[LDA] ordered CdS0.5Te0.5 (space group #156), +2% biaxial strain in the (0001) plane: computed band-gap energy = 0.00 eV
[PBEsol] Ba8Sb4OH2 (space group #139): computed band-gap energy = 0.50 eV